r²SCAN run on RbSnH (P21/m) finished: electron effective mass = 0.17 m0
PET-OMat-S+D3(BJ) (machine-learned potential) run on Cu2SnCl6 (R-3) finished: B_0 = 21 GPa
r2SCAN+D3(BJ) run on Tl2Ga2S3Te (P3m1), at 1 GPa finished: lowest optical phonon frequency at Γ (imaginary shown as negative) = 20.30 1/cm
r²SCAN run on In4Al2NAs5 (Pm) finished: largest normal-mode wavenumber at the simulation cell's Brillouin-zone center = 486.1 1/cm